Hf9Cd3CN2 (space group P-3m1) by SevenNet-0 (machine-learned potential) => V/N 18 Å^3/atom
PbLa2I2 (space group R-3m, No. 166), -1% equibiaxial strain in (001) by rev-vdW-DF2 => lowest photon energy hν with α ≥ 10 μm⁻¹ 0.491 eV, optical reflectivity at a wavelength of 589 nm 28.29 %, n at 589 nm 2.610, k at 589 nm 1.236, n at 193 nm 1.186, k at 193 nm 1.879
SrGeBr6 (space group R-3m, No. 166) by SOGGA (remark: doubtful) => static relative permittivity 7
CuV (space group P4/mmm, No. 123) by HSE06 hybrid DFT => V/N 12 Å^3/atom
GaFe5 (space group P-3m1, No. 164) by PET-OMat-S (machine-learned potential) => E_form -0.1 eV/atom
Pt5Co2Fe (space group Cm, No. 8) by DFT (PBEsol) => density of electronic states g(E) within roughly 0.4 eV on either side of the Fermi level 1.130 states/eV per atom, spin polarization near EF -42.01 %, highest spin magnetic moment among all atomic sites 3.053 Bohr magnetons, total-energy difference E − E(ordered Cmmm) -2.606 meV atom⁻¹
Sn7Rh2Ca (space group I4/mmm, No. 139) by DFT (PBEsol) => density of electronic states g(E) within roughly 0.2 eV on either side of the Fermi level 0.453 states/eV per atom, Voigt–Reuss–Hill shear modulus 25.10 GPa, Hill-averaged Young's modulus 68.02 GPa, elastic stiffness c11 116.2 GPa, elastic stiffness c12 69.42 GPa, elastic stiffness c13 56.43 GPa
Zn4AuHf (space group P6/mmm, No. 191), uniaxially strained by -0.8% along [0001] by r2SCAN meta-GGA => mean transverse normal strain 0.214 %
Pt7Co6Fe (space group C2/m, No. 12) by PET-OMat-S (machine-learned potential) => B0 137 GPa
TiZrHf2N4 (space group Pmmm, No. 47) by optB86b-vdW => density of electronic states g(E) within roughly 0.2 eV on either side of the Fermi level 0.370 states/eV per atom
Fe6Pd (space group C2/m, No. 12) by r2SCAN meta-GGA => V/N 12 Å^3/atom
Zr3SnSe6Te2 (space group P3m1, No. 156), at 4.5 gigapascals by rev-vdW-DF2 => density of electronic states g(E) within roughly 0.4 eV on either side of the Fermi level 0.311 states/eV per atom
Zn2FeMn (space group I4/mmm, No. 139), at 3 gigapascals by r2SCAN meta-GGA => elastic stiffness c12 120.3 GPa, elastic stiffness c13 102.8 GPa, elastic stiffness c33 168.8 GPa, elastic stiffness c44 106.8 GPa, highest spin magnetic moment among all atomic sites 3.513 Bohr magnetons, Hill-averaged Poisson ratio 0.279
I (iodine) (space group I4/mmm, No. 139) by rev-vdW-DF2 => density 5.558 g cm⁻³, mean nearest-neighbour (NN) spacing 3.223 Å, cell length a 3.223 Å, average nearest-neighbor distance at the 4-coordinate I site 3.223 Å; vs lab value: I (I2 molecular solid, Cmce): density = 4.93 g/cm³ (298 K)
CrTi2SiC4 (space group P3m1), on the lattice of WTi2SiC4 by DFT (PBEsol) => computed bandgap 0.0 eV
SrBa3Ge2O6 (space group P-3m1, No. 164), +2% equibiaxial strain in (10-10) by PET-OMat-S (machine-learned potential) => V/N 20 Å^3/atom